Computed values

Task: estimate the optB88-vdW result for the (010) surface of SrCa2Te3 (Immm) (16.1 Å film).
Answer: VBM depth below vacuum 4.7 eV